Computed values

With r2SCAN meta-GGA, we obtain for an extra Au atom in organosilicate glass (SiCOH) with one methyl group to each Si (q = 0, mean over supercells) (remark: the glass is a bond-switching model; a saddle is unconfirmed) a Bader charge of Au at the migration saddle point of -0.32 e, a total magnetic moment at the transition state of migration of 1 Bohr magnetons, a distance from Au to its nearest atom at the transition state of migration of 2.33 Å and a glass strain energy at the top of the migration barrier of 2.08 eV.
Calculations on an extra Au atom in amorphous Al2O3 (charge 0, mean over cells' lowest sites) with r2SCAN meta-GGA (remark: a learned potential made the glass) yield a QB(Au) of -0.15 e and a net spin moment of 1 Bohr magnetons.